Simulation summary

r²SCAN predicts that monoclinic Na2MnSc2S6 (space group C2/m) has a ΔHf of -1.62 eV atom⁻¹.